Computed values

GGA-PBEsol run on Cl2HK (space group I4/mcm), fixed KHBr2 cell (remark: without LO-TO splitting) finished: highest optical phonon frequency at Γ = 935 1/cm